HSE06 on r2SCAN geometries run on amorphous indium-gallium oxide (1:1 In:Ga), Ga atom (bonded to 4 O; 3.72 Å from the defect) at an O vacancy (charge 0; the missing O was bonded to 3 Ga; nearest metals Ga at 1.5 Å, Ga at 1.6 Å, Ga at 2.4 Å, In at 3.4 Å and Ga at 3.4 Å) (remark: such values missed their lab check; a learned potential made the glass) finished: ⁷¹Ga quadrupolar coupling constant C_Q = 17.2 MHz
harmonic transition-state theory on r2SCAN+rVV10//rev-vdW-DF2 run on the reaction HCHO* → CH2* + O* on Rh(111) precovered with 9.9 CO per nm², 1.01 nm² cell (remark: the same calculation in rev-vdW-DF2 missed its lab check on clean surfaces' barriers; the slab's lower magnetic state isn't used) finished: base-10 logarithm of the forward reaction rate constant in s⁻¹ at 200 °C = -3.3, base-10 logarithm of the forward reaction rate constant in s⁻¹ at 300 °C = -0.6, base-10 logarithm of the forward reaction rate constant in s⁻¹ at 400 °C = 1.3, log10(k_rev/s⁻¹) at 300 °C, per site at unit coverages = 1.6, decadic logarithm of the reactive sticking coefficient at 300 °C in the absence of blocking by the layer = -8.7
HSE06 on r2SCAN geometries run on amorphous phase of In-Ga-Zn-O with 2:3:1 cation stoichiometry, O atom (neighbours Ga at 1.92 Å (which has 4 O), Ga at 1.99 Å (5 O), In at 2.29 Å (5 O), In at 2.49 Å (5 O); 2.53 Å from the defect) at an O vacancy (charge +2; the missing O was bonded to 2 In and 2 Ga; nearest metals Ga at 2.1 Å, In at 2.3 Å, Ga at 2.4 Å, In at 2.7 Å and Ga at 3.3 Å) (remark: such values missed their lab check; a learned potential made the glass) finished: oxygen-17 quadrupolar coupling C_Q = -2.57 MHz, η (EFG) = 0.50
HSE06 run on cubic yttrium sesquioxide [Ia-3, no. 206], substitutional Si on the Y site (SiY), Y site, CN = 6 (O), d_avg = 2.28 Å, M = 1 μB (q = 0), 0 μB (q = -1), metastable at q = 0 (remark: it has rearranged away from the named sites; one charge is never the lowest (negative U); such energies were too low in their lab check) finished: photon energy of vertical emission on electron capture at charge 0, if radiative = 0.44 eV, vertical electron photoionization energy of the defect in charge state -1 = 3.36 eV